With rev-vdW-DF2, we obtain for a 4-layer WSe2 slab with the stacking sequence AbA BcB AbA BcB (stacking read from the bottom up, capitals denote anions, perpendicular displacement field D/ε0, positive from bottom to top, ions clamped, steps taken as upper minus lower vacuum with the bare field's potential drop subtracted) (remark: not checked against measurements) a potential step at an applied field of -2 V/nm of -4592.4 mV, a potential step at an applied field of -1 V/nm of -2321.6 mV, a potential step at an applied field of -0.4 V/nm of -960.9 mV, a potential step at an applied field of 0 V/nm of -53.5 mV, a potential step at an applied field of 0.4 V/nm of 853.9 mV and a potential step at an applied field of 1 V/nm of 2214.7 mV.

With r2SCAN+rVV10, we obtain for an antiparallel-stacked SnSe2 bilayer in the AbC AcB configuration (stacking read from the bottom up, capitals denote anions, perpendicular displacement field D/ε0, positive from bottom to top, ions clamped, steps taken as upper minus lower vacuum with the bare field's potential drop subtracted) (remark: not checked against measurements) a potential step at an applied field of -2 V/nm of -2110.8 mV, a potential step at an applied field of -1 V/nm of -1046.8 mV, a potential step at an applied field of -0.4 V/nm of -408.7 mV, a potential step at an applied field of 0 V/nm of 16.7 mV, a potential step at an applied field of 0.4 V/nm of 442.3 mV and a potential step at an applied field of 1 V/nm of 1080.3 mV.

With HSE06 on r2SCAN+rVV10 geometries, we obtain for a 0°-aligned heterobilayer with a WSe2 bottom layer, a MoSe2 top layer and the stacking sequence AbA CaC (sites lettered from the bottom, anions in capitals, strained to a common lattice, in an applied vertical field D/ε0, positive upward, atoms held fixed, steps are vacuum above minus below, without the applied field's own drop) (remark: not checked against measurements) a potential step at an applied field of -2 V/nm of -2186.8 mV, a potential step at an applied field of 0 V/nm of 17.6 mV and a potential step at an applied field of 2 V/nm of 2221.8 mV.

Calculations on a bilayer of WSSe (Se-W-S from the bottom) on WSSe (S-W-Se from the bottom) in AbA BcB stacking (sites lettered from the bottom, anions in capitals, in an applied vertical field D/ε0, positive upward, atoms held fixed, steps are vacuum above minus below, without the applied field's own drop) with rev-vdW-DF2 (remark: not checked against measurements) yield a potential step at an applied field of -2 V/nm of -2208.0 mV, a potential step at an applied field of -1 V/nm of -1123.4 mV, a potential step at an applied field of -0.4 V/nm of -473.6 mV, a potential step at an applied field of 0 V/nm of -39.2 mV, a potential step at an applied field of 0.4 V/nm of 394.5 mV and a potential step at an applied field of 1 V/nm of 1044.9 mV.

With r2SCAN+rVV10, we obtain for a 4-layer MoSe2 slab with the stacking sequence AbA BcB AbA BcB (stacking read from the bottom up, capitals denote anions, perpendicular displacement field D/ε0, positive from bottom to top, ions clamped, steps taken as upper minus lower vacuum with the bare field's potential drop subtracted) (remark: not checked against measurements) a potential step at an applied field of -2 V/nm of -4518.1 mV, a potential step at an applied field of -1 V/nm of -2282.8 mV, a potential step at an applied field of -0.4 V/nm of -942.2 mV, a potential step at an applied field of 0 V/nm of -48.3 mV, a potential step at an applied field of 0.4 V/nm of 845.5 mV and a potential step at an applied field of 1 V/nm of 2186.1 mV.

With rev-vdW-DF2, we obtain for bilayer In2S3 in the α-In2Se3 structure with oppositely polarized layers (octahedral sides inward, AbBcA BaCcB stacking) (stacking read from the bottom up, capitals denote anions, perpendicular displacement field D/ε0, positive from bottom to top, ions clamped, steps taken as upper minus lower vacuum with the bare field's potential drop subtracted) (remark: not checked against measurements) a potential step at an applied field of -2 V/nm of -3179.5 mV, a potential step at an applied field of -1 V/nm of -1584.0 mV, a potential step at an applied field of -0.4 V/nm of -627.0 mV, a potential step at an applied field of 0 V/nm of 10.9 mV, a potential step at an applied field of 0.4 V/nm of 648.8 mV and a potential step at an applied field of 1 V/nm of 1605.8 mV.

With HSE06 on r2SCAN+rVV10 geometries, we obtain for a 3R-like WSi2N4 homobilayer with the stacking sequence AbBcBbA BcCaCcB (stacking read from the bottom up, capitals denote anions, perpendicular displacement field D/ε0, positive from bottom to top, ions clamped, steps taken as upper minus lower vacuum with the bare field's potential drop subtracted) (remark: not checked against measurements) a potential step at an applied field of -2 V/nm of -2899.5 mV, a potential step at an applied field of 0 V/nm of 129.3 mV and a potential step at an applied field of 2 V/nm of 3158.7 mV.

With HSE06 on r2SCAN+rVV10 geometries, we obtain for an antiparallel-stacked HfSe2 bilayer in the AbC AcB configuration (stacking read from the bottom up, capitals denote anions, perpendicular displacement field D/ε0, positive from bottom to top, ions clamped, steps taken as upper minus lower vacuum with the bare field's potential drop subtracted) (remark: not checked against measurements) a potential step at an applied field of -2 V/nm of -1983.8 mV, a potential step at an applied field of 0 V/nm of 51.4 mV and a potential step at an applied field of 2 V/nm of 2087.4 mV.

With rev-vdW-DF2, we obtain for a 4-layer stack of BN in Ab Bc Ab Bc stacking (stacking read from the bottom up, capitals denote anions, perpendicular displacement field D/ε0, positive from bottom to top, ions clamped, steps taken as upper minus lower vacuum with the bare field's potential drop subtracted) (remark: not checked against measurements) a potential step at an applied field of -2 V/nm of -1540.4 mV, a potential step at an applied field of -1 V/nm of -703.5 mV, a potential step at an applied field of -0.4 V/nm of -201.1 mV, a potential step at an applied field of 0 V/nm of 133.8 mV, a potential step at an applied field of 0.4 V/nm of 468.4 mV and a potential step at an applied field of 1 V/nm of 970.8 mV.

With HSE06 on r2SCAN+rVV10 geometries, we obtain for an antiparallel-stacked SnS2 bilayer in the AbC AcB configuration (stacking read from the bottom up, capitals denote anions, perpendicular displacement field D/ε0, positive from bottom to top, ions clamped, steps taken as upper minus lower vacuum with the bare field's potential drop subtracted) (remark: not checked against measurements) a potential step at an applied field of -2 V/nm of -1876.3 mV, a potential step at an applied field of 0 V/nm of 5.6 mV and a potential step at an applied field of 2 V/nm of 1887.7 mV.

Calculations on a 3-layer stack of H-MoTe2 in AbA BcB AbA stacking (stacking read from the bottom up, capitals denote anions, perpendicular displacement field D/ε0, positive from bottom to top, ions clamped, steps taken as upper minus lower vacuum with the bare field's potential drop subtracted) with rev-vdW-DF2 (remark: not checked against measurements) yield a potential step at an applied field of -2 V/nm of -3838.6 mV, a potential step at an applied field of -1 V/nm of -1918.9 mV, a potential step at an applied field of -0.4 V/nm of -767.7 mV, a potential step at an applied field of 0 V/nm of 0.0 mV, a potential step at an applied field of 0.4 V/nm of 767.7 mV and a potential step at an applied field of 1 V/nm of 1918.9 mV.

Calculations on a van der Waals stack of 3 MoS2 monolayers in an AbA–CaC–AbA arrangement (stacking read from the bottom up, capitals denote anions, perpendicular displacement field D/ε0, positive from bottom to top, ions clamped, steps taken as upper minus lower vacuum with the bare field's potential drop subtracted) with DFT-LDA (remark: not checked against measurements) yield a potential step at an applied field of -2 V/nm of -3120.1 mV, a potential step at an applied field of -1 V/nm of -1560.1 mV, a potential step at an applied field of -0.4 V/nm of -624.1 mV, a potential step at an applied field of 0 V/nm of 0.0 mV, a potential step at an applied field of 0.4 V/nm of 624.1 mV and a potential step at an applied field of 1 V/nm of 1560.1 mV.

With DFT-LDA, we obtain for a parallel bilayer of GaSe in AbbA BccB stacking (sites lettered from the bottom, anions in capitals, in an applied vertical field D/ε0, positive upward, atoms held fixed, steps are vacuum above minus below, without the applied field's own drop) (remark: not checked against measurements) a potential step at an applied field of -2 V/nm of -2731.8 mV, a potential step at an applied field of -1 V/nm of -1381.2 mV, a potential step at an applied field of -0.4 V/nm of -571.0 mV, a potential step at an applied field of 0 V/nm of -30.9 mV, a potential step at an applied field of 0.4 V/nm of 509.3 mV and a potential step at an applied field of 1 V/nm of 1319.4 mV.

Calculations on parallel-stacked bilayer GaS in the AbbA BccB configuration (stacking read from the bottom up, capitals denote anions, perpendicular displacement field D/ε0, positive from bottom to top, ions clamped, steps taken as upper minus lower vacuum with the bare field's potential drop subtracted) with rev-vdW-DF2 (remark: not checked against measurements) yield a potential step at an applied field of -2 V/nm of -2569.6 mV, a potential step at an applied field of -1 V/nm of -1292.7 mV, a potential step at an applied field of -0.4 V/nm of -527.0 mV, a potential step at an applied field of 0 V/nm of -16.5 mV, a potential step at an applied field of 0.4 V/nm of 494.0 mV and a potential step at an applied field of 1 V/nm of 1259.7 mV.

Calculations on a 3-layer stack of InSe in AbbA BccB AbbA stacking (stacking read from the bottom up, capitals denote anions, perpendicular displacement field D/ε0, positive from bottom to top, ions clamped, steps taken as upper minus lower vacuum with the bare field's potential drop subtracted) with DFT-LDA (remark: not checked against measurements) yield a potential step at an applied field of -2 V/nm of -4383.7 mV, a potential step at an applied field of -1 V/nm of -2190.9 mV, a potential step at an applied field of -0.4 V/nm of -876.3 mV, a potential step at an applied field of 0 V/nm of 0.0 mV, a potential step at an applied field of 0.4 V/nm of 876.3 mV and a potential step at an applied field of 1 V/nm of 2190.8 mV.

With r2SCAN+rVV10, we obtain for multilayer WS2 (N = 4 layers) in AbA/BcB/CaC/AbA registry (stacking read from the bottom up, capitals denote anions, perpendicular displacement field D/ε0, positive from bottom to top, ions clamped, steps taken as upper minus lower vacuum with the bare field's potential drop subtracted) (remark: not checked against measurements) a potential step at an applied field of -2 V/nm of -4245.0 mV, a potential step at an applied field of -1 V/nm of -2203.7 mV, a potential step at an applied field of -0.4 V/nm of -978.7 mV, a potential step at an applied field of 0 V/nm of -162.1 mV, a potential step at an applied field of 0.4 V/nm of 654.5 mV and a potential step at an applied field of 1 V/nm of 1879.2 mV.

Calculations on an α-In2Se3-type monolayer of In2Se3 in its polar form (the polar form is taken with its fourfold metal below and sixfold above, in an applied vertical field D/ε0, positive upward, atoms held fixed, steps are vacuum above minus below, without the applied field's own drop) with DFT (PBEsol) (remark: not checked against measurements) yield a potential step at an applied field of -2 V/nm of -2929.7 mV, a potential step at an applied field of -1 V/nm of -2081.0 mV, a potential step at an applied field of -0.4 V/nm of -1571.5 mV, a potential step at an applied field of 0 V/nm of -1231.8 mV, a potential step at an applied field of 0.4 V/nm of -892.1 mV and a potential step at an applied field of 1 V/nm of -382.3 mV.